Computed values

compound; symmetry; system; theory; result
Mo2S3Te; P2/m, no. 10; neutral missing S atom (VS) (site 1 of 3), 24-atom cell; r²SCAN+D3(BJ); "average displacement of first-nearest-neighbor atoms away from the defect site -0.024 Å; maximum atomic displacement in the host lattice 0.050 Å"
Hf2ZnSi; -; (010) film, about 9 Å thick (on the ordered crystal's own axes), with Cd for the outermost Zn; r2SCAN; WF 4.2 eV